Calculated properties

## wurtzite GaAs in P63mc, no. 186, +1.2% [11-20] uniaxial strain
DFT (PBE) results
lowest zone-centre optic mode frequency (negative when imaginary): 54.64 cm⁻¹

## CdSnS2 in P4mm, no. 99
rev-vdW-DF2 results
remark: without LO-TO splitting
maximum zone-center phonon frequency (no LO-TO splitting): 283 cm⁻¹

## Ca3ZnO4 in Pm-3m, no. 221
MACE-MPA-0+D3(BJ) (machine-learned potential) results
ΔHf: -2.8 eV per atom

## orthorhombic PtSi in Pnma, no. 62, +3% uniaxial deformation along [100], cell otherwise fixed
PET-OMAD-S (machine-learned potential) results
total energy per atom referenced to zero strain: 9.537 meV per atom
uniaxial stress (tension positive): 6.611 GPa

## PbBi2TiO6 in R3, no. 146
DFT (r2SCAN) results
electron effective mass m*: 0.94 m₀

## GeSi3 in P3m1, +1.2% biaxial strain in the (0001) plane
GFN1-xTB (tight binding) results
computed Eg (direct): 0.643 eV

## AgCuCoSn in Pmm2, no. 25
DFT (r2SCAN) results
electronic density of states near the Fermi level (within about 0.2 eV): 0.378 states/eV per atom

## cubic BaNbO3
vdW-DF-cx results
ΔHf: -3.0 eV per atom